Calculated properties

gas-phase ligand exchange Ir(acac)3 + BH3 → IrH(acac)2 + BH2OC(CH3)(CHC(CH3)(O)), acac: acetylacetonate by transition-state theory with Eckart tunneling on PBE0-D3(BJ)//ωB97X-D3(BJ) (remark: not checked against measurements) → decadic logarithm of the reaction rate constant in cm³ per molecule per second at 100 °C in the high-pressure limit -16.2, decadic logarithm of the reaction rate constant in cm³ per molecule per second at 200 °C in the high-pressure limit -15.6, decadic logarithm of the reaction rate constant in cm³ per molecule per second at 300 °C in the high-pressure limit -15.2, decadic logarithm of the reaction rate constant in cm³ per molecule per second at 400 °C in the high-pressure limit -14.8
reaction Rh(MeCp)(chd)* + H* → Rh(chd)* + MeCpH* on Rh(211) precovered with 11.2 H per nm², 1.78 nm² cell, MeCpH: 1-methylcyclopentadiene, chd: 1,3-cyclohexadiene by harmonic transition-state theory on optB88-vdW//rev-vdW-DF2 (remark: the same calculation in rev-vdW-DF2 missed its lab check on clean surfaces' barriers; an adsorbate's ring lies on the surface, and has nearly left its metal; the barrier may be too low, as DFT didn't follow the whole path; only an estimate, as no saddle converged; may be too fast, as any rise to the separated fragments isn't counted) → log10 of the forward rate constant in site⁻¹ s⁻¹ at 200 °C and unit coverages 2.1, log10 of the forward rate constant in site⁻¹ s⁻¹ at 300 °C and unit coverages 4.1, log10 of the forward rate constant in site⁻¹ s⁻¹ at 400 °C and unit coverages 5.6
F–Si(100)(2×1) with one Si–F bond per dimer atom, N atom (in C2H8NSi; bonded to 2 C and Si) of reacted SiH3(NMe2) (split into C2H8FNSi (with F from the slab, with no bond to the surface) and H (on Si)), coverage 0.85 per nm² by r2SCAN ΔSCF on r2SCAN+rVV10 geometries (remark: its lab check passed, but had no case like this; other products may be lower) → N 1s binding energy (referenced to the vacuum level of the adsorbate-free surface, calibrated to one measured line) 404.36 eV
gas-phase abstraction Rh(EtCp)(chd) + CH3 → Rh(cyclo[C(CHCH3)CHCHCHCH])(chd) + CH4, chd: 1,3-cyclohexadiene by transition-state theory with Eckart tunneling on r2SCAN-D4//ωB97X-D3(BJ) (remark: not checked against measurements) → decadic logarithm of the reaction rate constant in cm³ per molecule per second at 100 °C in the high-pressure limit -15.3, decadic logarithm of the reaction rate constant in cm³ per molecule per second at 200 °C in the high-pressure limit -14.9, decadic logarithm of the reaction rate constant in cm³ per molecule per second at 300 °C in the high-pressure limit -14.6, decadic logarithm of the reaction rate constant in cm³ per molecule per second at 400 °C in the high-pressure limit -14.3
the gas-phase protolysis TiCpCl3 + N2H4 → Ti(NH2NH)Cl3 + CpH by PW6B95-D3(BJ)//ωB97X-D3(BJ) (remark: the same calculation in ωB97M-V missed its lab check on activation energies) → singlet TS enthalpy relative to isolated reactants (T = 298 K) 92.8 kJ/mol
In-As bond breaking by H₃PO₄(aq) in InAs modeled as an InCl₂(H₂O)-AsH₂ cluster, 3 further explicit waters, etchant at 1 mol/L, a path on which the metal first binds the new group by ωB97M-V/SMD//B3LYP-D4 (remark: this method missed its lab check; the change with temperature is unreliable; the metal has fewer neighbors than in many solids, so may react far more easily than its film; the metal may hold too few waters; ωB97M-V's barriers on metals are below measured ones) → log10 of the Eyring rate constant per bond (s⁻¹) at 80 °C and 1 M etchant 2.4, log10 of the Eyring rate constant per bond (s⁻¹) at 160 °C and 1 M etchant 2.4
amorphous oxide of Ga and Zn in the atomic ratio 2:1, Zn atom (bonded to 4 O at 1.90 to 2.16 Å), defect-free, quenched sample 7 by DFT (r2SCAN) (remark: such values missed their lab check; a learned potential made the glass) → ⁶⁷Zn quadrupole coupling constant (C_Q) 28.1 MHz, electric-field-gradient (EFG) asymmetry η 0.77
β-PbF2(111), reaction Pb(PMe3)2* + 2 F* → Pb vacancy + PbF2(PMe3)2(g) at a top Pb atom (originally bonded to 7 F), 1.35 nm² cell by r2SCAN+rVV10 (remark: not checked against measurements; a state may be metastable; crowded by its periodic images; the vacancy's form may be peculiar to r2SCAN+rVV10) → desorption energy of the volatile etch product 1.14 eV
an extra W atom in hydrogenated amorphous silicon carbonitride (SiCN:H) with 39% H, charge +1, Fermi level at mid-gap, mean over cells' lowest sites by DD-PBE0 on r2SCAN geometries (remark: not checked against measurements; the glass is a bond-switching model) → insertion energy relative to an isolated W atom -3.11 eV
the reaction CH3CCH3* → CH3CCH2* + H* on Al-terminated NiAl(100) by harmonic transition-state theory on optB88-vdW//rev-vdW-DF2 (remark: the same calculation in rev-vdW-DF2 missed its lab check on barriers) → log₁₀ of the forward rate constant k_f (s⁻¹) at 200 °C 4.4, log₁₀ of the forward rate constant k_f (s⁻¹) at 300 °C 5.9, log₁₀ of the forward rate constant k_f (s⁻¹) at 400 °C 7.0, log10(k_rev/s⁻¹) at 300 °C, per site at unit coverages 1.6
thermal ALD of MoSi2 on Mo/Si-terminated tetragonal MoSi2(110) from MoBr4, then SiH3Cl, doses: 10 Pa for 2 s then 100 Pa for 10 s, with 5 s purges by a mean-field microkinetic model on rev-vdW-DF2 (worse than guessing on published processes) (remark: this model missed its lab check; growth from the precursor alone may be false; no growth of MoSi2; that may be false, as this functional puts deposition too far uphill) → net Mo growth per cycle at 100 °C 0.00 atoms/nm², net Si growth per cycle at 100 °C 0.00 atoms/nm², net Mo growth per cycle at 200 °C 0.00 atoms/nm², net Si growth per cycle at 200 °C 0.00 atoms/nm², net Mo growth per cycle at 300 °C 0.00 atoms/nm², net Si growth per cycle at 300 °C 0.00 atoms/nm²
amorphous In-Ga-Zn oxide (In:Ga:Zn = 1:1:4), O atom (bonded to 1 In and 3 Zn; 2.75 Å from the defect) at an O vacancy (charge +2; the missing O was bonded to 1 Ga and 2 Zn; nearest metals Zn at 2.1 Å, Zn at 2.3 Å, Ga at 2.9 Å, Zn at 3.1 Å and Zn at 3.2 Å) by DFT (r2SCAN) (remark: not checked against measurements; a learned potential made the glass; without the cell's charged background, about 0.2 eV higher per unit of positive charge; with the core hole its sign may differ) → O 1s binding energy shift in the initial-state approximation, relative to the O mean in the pristine film 0.61 eV, O 1s binding energy shift in the initial-state approximation, relative to the same atom without the defect 0.33 eV
rhombohedral YOF, As substituting for O (AsO) by hybrid DFT (HSE06) → minimum As–O interatomic distance in charge state +1 1.96 angstrom, As dopant offset from the lattice site at q = +1 0.38 angstrom, minimum As–Y interatomic distance in charge state 0 2.58 angstrom, As dopant offset from the lattice site at q = 0 0.44 angstrom, minimum As–Y interatomic distance in charge state -1 2.55 angstrom, As dopant offset from the lattice site at q = -1 0.57 angstrom
clean RuO₂(110) surface, ordered monolayer of the phosphonic acid C4H11O3P (R-PO(OH)2 → RPO3H* + H*, R = butyl, H* on a surface anion), 5.1 molecules per nm², 2 per cell by rev-vdW-DF2 (remark: this kind of calculation missed its lab check; r2SCAN+rVV10's magnetism here may be an artefact; such changes were mostly too negative; not every molecule is bonded to the surface; a proton has passed between the heads, so the equation gives their average form; without spin, though the layer may be magnetic) → work function change upon coating -0.58 eV
cubic Y₂O₃ [Ia3̄], O self-interstitial next to interstitial H (Oᵢ–Hᵢ), charge 0, spin 1/2, about C1 symmetry, nucleus: H with 1 O at 0.98 Å and 3 Y at 2.38 to 2.70 Å, part of the defect, 4.68 Å from the atom with the most spin by hybrid DFT (HSE06) (remark: this charge is never the stable one) → ¹H HFC A_xx (principal value of smallest magnitude) -0.58 MHz, intermediate-magnitude principal value of the ¹H hyperfine tensor -0.67 MHz, ¹H A-tensor principal component of greatest magnitude 1.25 MHz
In-Ga-Zn oxide (amorphous, 5:1:6 metal atomic ratio), O atom (bonded to 2 In and 2 Zn; 2.65 Å from the defect) at an O vacancy with one H 2.7 Å away (charge -1; as H on metal; the missing O was bonded to 1 In and 3 Zn; the metals nearest to the vacant site are Zn at 1.6 Å, Zn at 1.8 Å, In at 2.0 Å, Zn at 2.2 Å and Zn at 3.1 Å) by DFT (r2SCAN) (remark: not checked against measurements; a learned potential made the glass; it may ionize in a larger cell; metals trap two of the electrons, and in HSE06 such forms are almost never as stable as charge +1; without the cell's charged background, about 0.2 eV higher per unit of positive charge; with the core hole its sign may differ) → O 1s binding energy shift in the initial-state approximation, relative to the O mean in the pristine film -0.32 eV, O 1s binding energy shift in the initial-state approximation, relative to the same atom without the defect -0.16 eV